| Formula | Symmetry | Case | Method | Remark | Result |
|---|---|---|---|---|---|
| pristine C54 TiSi$_{2}$(001) | - | O atom (in C3CoO3; bonded to C, and to Ti of the surface; O-C 1.23 Å, O-surface Ti 2.11 Å) of reacted Co(CO)3(NO) (split into C3CoO3 (on Si and Ti), N (on Si and Ti) and O (on Si and Ti)), coverage = 0.64/nm2 | r2SCAN+rVV10 | the thin slab distorts; the surface is metastable, as it has a lower form; other products may be lower | height relative to the topmost heavy atom of the surface before adsorption 2.1 Å |
| the reaction WF6* + AlH2* → WF5* + AlH2F* on W(110) | - | - | harmonic transition-state theory on optB88-vdW//rev-vdW-DF2 | the same calculation in rev-vdW-DF2 missed its lab check on barriers; an adsorbed state has a lower form, perhaps behind a barrier; the path may rise further; only an estimate, as no saddle converged | log10 of the forward reaction rate per site in s⁻¹ at unit coverages and 200 °C 1.2; log10 of the forward reaction rate per site in s⁻¹ at unit coverages and 300 °C 3.1; log10 of the forward reaction rate per site in s⁻¹ at unit coverages and 400 °C 4.5 |
| cluster of 4 Al atoms on the bare TiC(100) surface | - | most stable structure located, not reacted with the substrate | r2SCAN+rVV10 | this method missed its lab check | energy per atom to break the cluster up completely into isolated adatoms on the surface 0.89 eV; ΔE for detaching one adatom to infinite separation on the surface 2.06 eV; excess energy per atom relative to the bulk metal -0.02 eV; average binding energy per atom of the supported cluster, free-atom reference (positive = bound) 3.76 eV; dissociation energy into adsorbed 2-atom and 2-atom clusters 2.54 eV |
| amorphous indium zinc oxide with an atomic In:Zn ratio of 1:5 | - | O atom (neighbours Zn at 1.97 Å (which has 4 O), In at 2.06 Å (4 O), In at 2.10 Å (5 O); 2.43 Å from the defect) at an O vacancy holding one H (charge +1; as H on metal; the missing O was bonded to 2 In and 2 Zn; nearest metals Zn at 1.9 Å, In at 2.2 Å, In at 2.4 Å, Zn at 2.7 Å and Zn at 3.6 Å) | HSE06 on r2SCAN geometries | such values missed their lab check; a learned potential made the glass | C_Q(¹⁷O) 5.70 MHz; η (EFG) 0.47 |
| zincite (ZnO) | - | Ag$_\text{Zn}$-In$_\text{Zn}$ complex, in the q = 0 charge state | r²SCAN | - | Bader charge on a single O atom at 1.4 Å from the defect centre -1.24 e; Bader charge on a single O atom at 2.3 Å from the defect centre -1.26 e; mean Bader charge per atom for 2 O atoms lying 2.7 Å from the defect center -1.24 e; mean Bader charge per atom for 2 O atoms lying 3.3 Å from the defect center -1.27 e; Bader charge on a single Zn atom at 3.6 Å from the defect centre 1.27 e; Bader charge on a single O atom at 3.8 Å from the defect centre -1.24 e |
| MgZnO2 (Pmc21) with H on 6.25% of the O sites (2.6×10²¹ cm⁻³) | - | ordered alloy, periodic array of neutral dopants, site beside 2 Mg and 2 Zn, at the undoped r2SCAN lattice, site symmetry m, no spin-orbit coupling | HSE06 on r2SCAN geometries | this method missed its lab check; another form is close in energy, and other methods may prefer it | m*$_{opt}$ (electrons) 0.666 m₀; Drude plasma frequency 2.34 eV |
| amorphous indium zinc oxide with an atomic In:Zn ratio of 2:1 | - | In atom (bonded to 5 O; 3.95 Å from the defect) at interstitial H (charge -1; as H on metal; nearest metals Zn at 1.6 Å, Zn at 1.8 Å, Zn at 2.9 Å, In at 2.9 Å and In at 3.1 Å) | r²SCAN | such values missed their lab check, which had only other elements; a learned potential made the glass; usually not the lowest form at this charge | ¹¹⁵In NMR quadrupolar coupling parameter C_Q 437 MHz; η (EFG) 0.20 |
| GaF3(01-12) at its fivefold site | - | reaction Ga(N2H4)2* + 3 F* → Ga vacancy + GaF3(N2H4)2(g) at a top Ga atom (originally bonded to 5 F), 2.01 nm² cell | ωB97M-V//r2SCAN+rVV10 | not checked against measurements; a state may be metastable | desorption energy of the volatile etch product 5.90 eV |
| bare Mo(110) | - | surface Mo atom (bonded to 10 Mo, and to C of the adsorbate; level with the adsorbate-free surface's top heavy atom; one of 3 alike) beside intact adsorbed Mo(C6H6)2, coverage 0.89 per nm² | r2SCAN on r2SCAN+rVV10 geometries | partly dissociated, with a bond stretched by over 18% | ground-state q$_{Bader}$(Mo) 0.17 e; net Bader charge of the core-ionized molybdenum atom, core-hole charge included -0.28 e; CLS_max − CLS_min for Mo 3d5/2 over like atoms (initial state) 0.17 eV |
| reaction Co(tmeda)Cl2* → Co(CH3N(CH2)CH2CH2N(CH3)CH3)Cl2* + H* on Si-terminated CoSi2(111) precovered with 2.7 N(CH3)2 per nm² | - | 1.49 nm² cell, tmeda: tetramethylethylenediamine | RPBE//rev-vdW-DF2 | a bond is so stretched that an adsorbate may be little more than its pieces; includes a transfer of charge that depends on the cell, and is probably overstated; further bonds break past the saddle; the reactant is unbound in this method, so this means little | E$_{a}$ from the adsorbed reactant 2.16 eV |
| β-Si$_{3}$N$_{4}$(0001) with respective NH$_{2}$ and NH surface densities of 6.0 and 6.0 nm⁻² | - | reaction Al-N-H* + TiCl4 → Al-N-TiCl3* + HCl (next cycle's ligand exchange; following N-H* + AlMe3 → N-AlMe2* + CH4 and then N-AlMe2* + NH3 → N-AlMe(NH2)* + CH4 and then N-AlMe(NH2)* + NH3 → N-Al(NH2)2* + CH4; the grafted Al is bonded to one N and two NH2 of the surface), periodic cell with a 1.50 nm² cross section | RPBE//r2SCAN+rVV10 | not checked against measurements | adsorption energy E$_{ads}$ of the reactant (negative = exothermic) -0.88 eV; ΔE$_{rxn}$ (separated reactants → separated products) -0.13 eV; pre-desorption reaction energy E$_{rxn}$ (vs. separated reactants) 0.05 eV; energy cost of releasing the product molecule from the surface into the gas phase -0.18 eV |
| α-Al$_{2}$O$_{3}$ | R$\bar{3}$c | Y$_\text{Al}$-V$_\text{Al}$ complex, charge state 0, total spin 1/2, approximate point group C1 | HSE | a lower, rearranged state exists | total aluminum spin population -0.02 electrons; total oxygen spin population 1.02 electrons; total yttrium spin population 0.00 electrons |
| baddeleyite (ZrO$_{2}$) | - | Tc$_\text{Zr}$, charge +2, spin 1/2, about C1 symmetry, nucleus: Tc with 7 O at 1.81 to 2.34 Å, part of the defect and with the most spin | PBEsol on HSE06 geometries | not checked against measurements | ⁹⁹Tc quadrupole coupling χ = eQV_zz/h 59.3 MHz |
| TaAs | I4$_{1}$md | substrate-free layer, 1.17 nm thick, parallel to the (001) plane, 8-atomic-layer asymmetric slab, ordered F adsorption on the Ta-terminated top side at 8.4 × 10¹⁴ atoms/cm², 300 K, conduction along the high-conductance in-plane <100> axis | r²SCAN | not checked against measurements; for the clean film: a lower magnetic state may have been missed; for the clean film: magnetic here, unlike the bulk, perhaps spuriously | ballistic conductance normalized to the clean-film value in the same crystallographic direction 1.46 |
| an O vacancy near the interface of SiO2 on Si(001) (model 3) | - | 0.1 Å into the amorphous SiO2 from interface 1, total charge +1, reaction: Si-H-Si → Si-Si + H on a nearby anion | HSE | one path at one site in one model; not checked against measurements | ΔE = E$_{final}$ − E$_{initial}$ 0.68 eV |
| gas-phase oxidative addition NbCp(CO)3 + SiH2Cl2 → Nb(SiH2Cl)CpCl(CO)3 | - | - | ωB97X-D3(BJ) | - | q$_{Hirshfeld}$(Nb) in the first reactant 0.40 e; R_Si–Cl (reacting bond in reactant 2) 2.04 Å; MBO of the reacting Si–Cl bond in reactant 2 1.18; Hirshfeld charge on Si in the second reactant 0.35 e |
| the reaction CHC(CH)O* → CHCO* + CH* on Al/Ru-terminated RuAl(110) | - | - | rev-vdW-DF2 | - | d(C–C) at the saddle point for the bond being cleaved 2.26 Å; imaginary frequency of the transition state (magnitude, rigid slab) 269 1/cm; net QTAIM charge on the adsorbate in the transition state -1.38 e; zero-point energy contribution to the forward activation barrier -0.07 eV |
| amorphous indium zinc oxide with an atomic In:Zn ratio of 1:1 | - | O atom (bonded to 3 In and 2 Zn at 2.09 to 2.32 Å), sample 6, generated by quenching, no defect introduced | LAK on r2SCAN geometries | such values missed their lab check; a learned potential made the glass | C_Q(¹⁷O) 0.98 MHz |
| monoclinic HfO$_{2}$ | - | Ca$_\text{Hf}$-F$_\text{i}$ complex, spin-polarized, total moment 1 μB at charge state -2 and 0 μB at charge state -3, not the lowest-energy structure but a metastable one at charge state -2 | DD-r2SCAN | one charge is never the lowest (negative U); the host also self-traps holes; from an extrapolated curve; such barriers missed their lab check, and real ones can be far lower | E$_{b}$,p (classical, CC diagram, q = -3 before capture) 0.15 eV |
| Ni(CH$_{2}$CHCH$_{2}$)* → Ni(CH$_{2}$CHCH)* + H* on the Al-terminated NiAl(100) surface | - | - | r2SCAN+rVV10//rev-vdW-DF2 | the same calculation in rev-vdW-DF2 missed its lab check | E$_{a}$ from the adsorbed reactant 0.91 eV |
| the gas-phase protolysis Ir(cod)Cp + CH3OH → Ir(CH3O)(cod) + CpH | - | cod: 1,5-cyclooctadiene | ωB97X-D3(BJ) | - | r(Ir–C) of the reacting bond in the first reactant 2.19 Å; MBO of the reacting Ir–C bond in reactant 1 1.99; q$_{Hirshfeld}$(Ir) in the first reactant 0.19 e; R_H–O (reacting bond in reactant 2) 0.96 Å; MBO of the reacting H–O bond in reactant 2 0.98 |
| gas-phase dissociative electron attachment e⁻ + La(tBu)Cl2 → La(tBu)Cl + Cl⁻ | - | - | CCSD(T)//ωB97X-D3(BJ) | not checked against measurements | thermodynamic threshold energy at 0 K 1.80 eV |
| (2×1)-reconstructed silicon (100) surface with one chlorine atom bonded to each dimer atom | - | one impact of a neutral 75 eV Ar atom, perpendicular incidence, target point 0.1 Å from the highest Si, line 0.75 Å from Cl lying 1.9 Å above the top and 0.10 Å from Si lying at the top, substrate at 0 K, depth zero at the host's highest atom and negative above it | r2SCAN molecular dynamics | one trajectory, not a mean | change in potential energy ΔU at t = 0.7 fs -0.01 eV; change in potential energy ΔU at t = 4.1 fs 0.08 eV; change in potential energy ΔU at t = 7.5 fs 1.11 eV; change in potential energy ΔU at t = 11 fs 7.24 eV; change in potential energy ΔU at t = 14.8 fs 23.74 eV; change in potential energy ΔU at t = 15.7 fs 26.17 eV |
| reaction Al(C2H5)(hfac)* → Al(hfac)* + C2H5* on Al/Cu-terminated θ-CuAl2(101) | - | hfac: hexafluoroacetylacetonate | r2SCAN+rVV10//rev-vdW-DF2 | this method puts whole depositions too far uphill | Δ$_{r}$E for separately adsorbed species 0.39 eV |